Calculations on orthorhombic Ti2TaVSi4 (Pmmm, orthorhombic) with PET-OMat-S (machine-learned potential) yield a volume of 14.6 Å³ per atom. With r²SCAN, we obtain for trigonal ScInGa2S6 (P-3m1, trigonal) a mean electron mass of 0.13 electron masses. With PBE+D3(BJ), we obtain for trigonal W2Se3Te (P-3m1, trigonal) a volume of 20.9 Å³ per atom. With SevenNet-l3i5 (machine-learned potential), we obtain for VMoC (P3m1) (+1% biaxial strain in the (11-20) plane) an energy relative to the unstrained cell of 2.446 meV/atom and a mean in-plane stress, positive in tension of 3.265 GPa. Calculations on tetragonal ZrHfO4 (I41/a, tetragonal) with PBEsol yield a volume of 10.9 Å³ per atom. Calculations on hexagonal Nb4VC2N3 (P-6m2, hexagonal) (uniaxial strain ∥ [11-20]: -1.5%) with LDA yield a calculated band gap of 0.00 eV. Calculations on tetragonal Ag2Cu2PF (P4mm, tetragonal) with LDA yield a volume of 14.3 Å³ per atom. Calculations on orthorhombic MgCd2Se3 (Cmc21, orthorhombic) with PBEsol (remark: without LO-TO splitting) yield a top optical phonon of 289 cm⁻¹. Calculations on hexagonal K3ClBr2 (P-6m2, hexagonal) with PET-OMat-S (machine-learned potential) (remark: without LO-TO splitting) yield a top optical phonon of 165 cm⁻¹. Calculations on orthorhombic MgCdHF3 (Cmcm, orthorhombic) with PBE yield a volume of 13.0 Å³ per atom. Calculations on orthorhombic CdZnSSe (Pmm2, orthorhombic) (under biaxial strain of +2.25% in the (100) plane) with Stillinger-Weber (force field) (remark: without LO-TO splitting) yield a top optical phonon of 423 cm⁻¹. With PBE0@PBE, we obtain for rhombohedral Sn2BiTaO6 (R-3, rhombohedral) a calculated band gap of 3.51 eV.